Computed values

amorphous HfO2 with 6.7×10¹⁴ OH/cm², tetrakis(dimethylamido)hafnium adsorbed on a full inhibitor layer of butyltrihydroxysilane (bound by Si(nBu)(OH)3 + OH* → SiC4H11O3* + H2O; 4.2 per nm²), less one molecule per cell,, 1.19 nm² supercell
functional: optB88-vdW//r²SCAN+rVV10
remark: not checked against measurements; one patch of a glass that a learned potential made; the reference layer relaxed to a lower form
E_ads of the molecule (negative = bound): -1.23 eV

bare Cu(100), reaction MoCl5 → MoCl5* (between the inhibitors) at a full inhibitor layer of butanethiol (bound by BuSH → C4H9S* + ½ H2; 5.9 per nm²), less one molecule per cell,, 1.01 nm² cell
functional: rev-vdW-DF2//r²SCAN+rVV10
remark: not checked against measurements; the inhibitors move aside, over an unknown barrier; the reference layer relaxed to a lower form
reaction energy to the adsorbed products, relative to the separated reactants: -1.67 eV

bare TiN(100), diethylzinc adsorbed on a full inhibitor layer of butanethiol (bound by BuSH → C4H9S* + ½ H2; 5.6 per nm²), less one molecule per cell,, 1.78 nm² cell
functional: r²SCAN+rVV10
remark: not checked against measurements; the reference layer relaxed to a lower form
E_ads of the molecule (negative = bound): -0.51 eV

clean tungsten (110) surface, reaction [C2H3O2]* + Hf(MeCp)2Me2 → Me* + [C2H3O2]Hf(MeCp)2Me* (Hf(MeCp)2Me2 = dimethylbis(methylcyclopentadienyl)hafnium) at a full inhibitor layer of acetic acid (bound by AcOH → C2H3O2* + ½ H2; 7.4 per nm²), less one molecule per cell,, 1.48 nm² supercell
functional: optB88-vdW//r²SCAN+rVV10
remark: not checked against measurements; from a constrained structure, not a true saddle; its electronic state is in doubt
activation barrier from the adsorbed state: 4.47 eV